Formula	Symmetry	Method	Result
La3CoGa3Si2	P-62m	r2SCAN	Ga 4s PDOS per atom integrated over occupied states 1.1; gallium 4s band centre (filled states only, Fermi level at zero) -6.34 eV; Ga 4p PDOS per atom integrated over occupied states 2.0; gallium 4p band centre (filled states only, Fermi level at zero) -2.98 eV; Si 3p PDOS per atom integrated over occupied states 2.8; silicon 3p band centre (filled states only, Fermi level at zero) -2.19 eV
MgMnGe2O6	P21/c	r2SCAN+U	Mn 3d PDOS per atom integrated over occupied states 5.2; VBM-referenced center of mass of the occupied Mn 3d partial DOS -2.17 eV; Ge 4s PDOS per atom integrated over occupied states 0.5; VBM-referenced center of mass of the occupied Ge 4s partial DOS -8.92 eV; Ge 4p PDOS per atom integrated over occupied states 1.0; VBM-referenced center of mass of the occupied Ge 4p partial DOS -5.80 eV
LaPt4In	F-43m	r2SCAN	In 5s PDOS per atom integrated over occupied states 1.3; indium 5s band centre (filled states only, Fermi level at zero) -5.36 eV; In 5p PDOS per atom integrated over occupied states 1.7; indium 5p band centre (filled states only, Fermi level at zero) -4.07 eV
LaHfSbO6	P-31c	r2SCAN	Sb 5s PDOS per atom integrated over occupied states 0.7; VBM-referenced center of mass of the occupied Sb 5s partial DOS -7.04 eV; Sb 5p PDOS per atom integrated over occupied states 1.0; VBM-referenced center of mass of the occupied Sb 5p partial DOS -4.02 eV; O 2p PDOS per atom integrated over occupied states 4.9; VBM-referenced center of mass of the occupied O 2p partial DOS -1.69 eV